DFT results

At the r2SCAN meta-GGA level, KB₄N₄ (P-6m2) shows a minimum plasma energy over polarizations of 1.02 eV, an α_sol (flat surface) of 59 %, a localised surface plasmon Q factor (−ε1/ε2) for 532 nm light of 0.00, a power reflection coefficient at 532 nm of 14 %, a visible light transmission (VLT) at 10 nm film thickness of 92 % and a reflectance contrast between polarisations at 532 nm of 42 points. According to r²SCAN+rVV10, In₃TaSe₂ (P-6m2) has a minimum plasma energy over polarizations of 1.09 eV, an α_sol (flat surface) of 29 %, a localised surface plasmon Q factor (−ε1/ε2) for 633 nm light of 0.22, a power reflection coefficient at 633 nm of 73 %, a visible light transmission (VLT) at 10 nm film thickness of 26 % and a reflectance contrast between polarisations at 633 nm of 25 points. At the r2SCAN meta-GGA level, orthorhombic SrCuO₂ shows a minimum plasma energy over polarizations of 0.21 eV, an α_sol (flat surface) of 65 %, a localised surface plasmon Q factor (−ε1/ε2) for 633 nm light of 0.00, a power reflection coefficient at 633 nm of 39 % and a visible light transmission (VLT) at 10 nm film thickness of 92 %. At the DFT (PBEsol) level, CaZnGa (P-6m2) (wavelength: 350, thickness: 10) shows a minimum plasma energy over polarizations of 4.19 eV, a middle principal plasma frequency normalised by the highest of 0.56, a power reflection coefficient at 350 nm of 48 %, a localised surface plasmon Q factor (−ε1/ε2) for 350 nm light of 0.11, a L* of 82 and an a* (redness/greenness) of 2. At the DFT (PBEsol) level, NbPdSn (F-43m) (wavelength: 633, thickness: 10) shows a minimum plasma energy over polarizations of 3.33 eV, a middle principal plasma frequency normalised by the highest of 1, a power reflection coefficient at 633 nm of 61 %, a localised surface plasmon Q factor (−ε1/ε2) for 633 nm light of 0.00, a L* of 83 and an a* (redness/greenness) of -2. According to r2SCAN meta-GGA, SrSb₂SeF (I4/mmm) has a minimum plasma energy over polarizations of 0.09 eV, an α_sol (flat surface) of 36 %, a localised surface plasmon Q factor (−ε1/ε2) for 633 nm light of 1.71, a power reflection coefficient at 633 nm of 65 % and a visible light transmission (VLT) at 10 nm film thickness of 77 %. At the r²SCAN+rVV10 level, Sc2PCl2 (R-3m) shows a minimum plasma energy over polarizations of 0.21 eV, an α_sol (flat surface) of 61 %, a localised surface plasmon Q factor (−ε1/ε2) for 1064 nm light of 0.85, a power reflection coefficient at 1064 nm of 68 %, a visible light transmission (VLT) at 10 nm film thickness of 60 % and a reflectance contrast between polarisations at 1064 nm of 60 points. At the r2SCAN meta-GGA level, CaY₃Te₄ (Pm-3m) shows a minimum plasma energy over polarizations of 4.94 eV, an α_sol (flat surface) of 50 %, a localised surface plasmon Q factor (−ε1/ε2) for 633 nm light of 0.26, a power reflection coefficient at 633 nm of 26 % and a visible light transmission (VLT) at 10 nm film thickness of 88 %. According to r2SCAN meta-GGA, Li₂Ba₃Au₄ (I4/mmm) has a minimum plasma energy over polarizations of 3.59 eV, an α_sol (flat surface) of 39 %, a localised surface plasmon Q factor (−ε1/ε2) for 633 nm light of 1.20, a power reflection coefficient at 633 nm of 64 % and a light transmittance τv for a 10-nm-thick layer of 64 %. At the r2SCAN meta-GGA level, KCu2S2 (Imm2) (wavelength: 633, thickness: 10) shows a minimum plasma energy over polarizations of 0.19 eV, a transparency bandwidth above the lowest plasmon energy of 1.81 eV, a power reflection coefficient at 633 nm of 59 %, a localised surface plasmon Q factor (−ε1/ε2) for 633 nm light of 0.00, a L* of 54 and an a* (redness/greenness) of 43. According to r²SCAN+rVV10, Lu₂NCl₂ (P-3m1) has a minimum plasma energy over polarizations of 0.57 eV, an α_sol (flat surface) of 61 %, a localised surface plasmon Q factor (−ε1/ε2) for 633 nm light of 0.00 and a power reflection coefficient at 633 nm of 28 %. According to r2SCAN meta-GGA, TaNbS (P4/nmm) (wavelength: 633, thickness: 10) has a minimum plasma energy over polarizations of 2.13 eV, a power reflection coefficient at 633 nm of 58 %, a localised surface plasmon Q factor (−ε1/ε2) for 633 nm light of 0.15, a L* of 78, an a* (redness/greenness) of 1 and a b* of 6. According to r2SCAN meta-GGA, Sr3Hg2 (P4/mbm) has a minimum plasma energy over polarizations of 2.67 eV, an α_sol (flat surface) of 29 %, a localised surface plasmon Q factor (−ε1/ε2) for 633 nm light of 1.24, a power reflection coefficient at 633 nm of 71 % and a visible light transmission (VLT) at 10 nm film thickness of 46 %. At the r²SCAN+rVV10 level, Li₂SrCd₂ (I4/mmm) (wavelength: 230, thickness: 10) shows a minimum plasma energy over polarizations of 5.35 eV, a power reflection coefficient at 230 nm of 30 %, a localised surface plasmon Q factor (−ε1/ε2) for 230 nm light of 0.33, a L* of 89, an a* (redness/greenness) of 1 and a b* of 14. According to r2SCAN meta-GGA, K₂Mg₂BiSb₂ (P4/nmm) has a minimum plasma energy over polarizations of 0.06 eV, an α_sol (flat surface) of 54 %, a localised surface plasmon Q factor (−ε1/ε2) for 555 nm light of 0.00, a power reflection coefficient at 555 nm of 11 %, a visible light transmission (VLT) at 10 nm film thickness of 92 % and a reflectance contrast between polarisations at 555 nm of 18 points. At the DFT (PBE) level, Ba₂Zn₃Se (R-3m) (wavelength: 633, thickness: 10) shows a minimum plasma energy over polarizations of 0.47 eV, a power reflection coefficient at 633 nm of 51 %, a localised surface plasmon Q factor (−ε1/ε2) for 633 nm light of 0.08, a L* of 73, an a* (redness/greenness) of 0.00 and a b* of 21. According to r2SCAN meta-GGA, Li₄AuH₃ (R-3m) has a minimum plasma energy over polarizations of 0.90 eV, an α_sol (flat surface) of 55 % and a middle principal plasma frequency normalised by the highest of 1. According to DFT (PBEsol), NaHg (Pmma) (wavelength: 800, thickness: 10) has a minimum plasma energy over polarizations of 5.66 eV, a middle principal plasma frequency normalised by the highest of 0.98, a transparency bandwidth above the lowest plasmon energy of 0.05 eV, a power reflection coefficient at 800 nm of 80 %, a localised surface plasmon Q factor (−ε1/ε2) for 800 nm light of 1.30 and a L* of 71. At the r2SCAN meta-GGA level, Li3RaHg2 (P6/mmm) shows a minimum plasma energy over polarizations of 4.25 eV, an α_sol (flat surface) of 26 %, a localised surface plasmon Q factor (−ε1/ε2) for 555 nm light of 1.81, a power reflection coefficient at 555 nm of 76 %, a visible light transmission (VLT) at 10 nm film thickness of 46 % and a reflectance contrast between polarisations at 555 nm of 11 points. According to DFT (PBEsol), BaMg₃Cd₂ (P6/mmm) (wavelength: 800, thickness: 10) has a minimum plasma energy over polarizations of 4.41 eV, a power reflection coefficient at 800 nm of 70 %, a localised surface plasmon Q factor (−ε1/ε2) for 800 nm light of 0.69, a L* of 86, an a* (redness/greenness) of 2 and a b* of 0.00. At the DFT (PBEsol) level, Dy₂ZrS₄ (Cmmm) (wavelength: 555, thickness: 200) shows a minimum plasma energy over polarizations of 3.58 eV, a middle principal plasma frequency normalised by the highest of 0.74, a transparency bandwidth above the lowest plasmon energy of 0.00 eV, a power reflection coefficient at 555 nm of 17 %, a localised surface plasmon Q factor (−ε1/ε2) for 555 nm light of 0.00 and a L* of 50. At the DFT (PBEsol) level, Li₂Hg₃ (P4/mbm) (wavelength: 300, thickness: 10) shows a minimum plasma energy over polarizations of 5.76 eV, a middle principal plasma frequency normalised by the highest of 0.80, a power reflection coefficient at 300 nm of 72 %, a localised surface plasmon Q factor (−ε1/ε2) for 300 nm light of 1.98, a L* of 88 and an a* (redness/greenness) of 4. At the r2SCAN meta-GGA level, Li₂AuAl (F-43m) shows a minimum plasma energy over polarizations of 7.89 eV, an α_sol (flat surface) of 15 %, a localised surface plasmon Q factor (−ε1/ε2) for 633 nm light of 4.90, a power reflection coefficient at 633 nm of 91 %, a visible light transmission (VLT) at 10 nm film thickness of 59 % and a reflectance contrast between polarisations at 633 nm of 0 points. According to r²SCAN+rVV10, Hg3PClF5 (Cm) has a minimum plasma energy over polarizations of 0.08 eV, an α_sol (flat surface) of 56 %, a localised surface plasmon Q factor (−ε1/ε2) for 633 nm light of 0.10 and a power reflection coefficient at 633 nm of 46 %.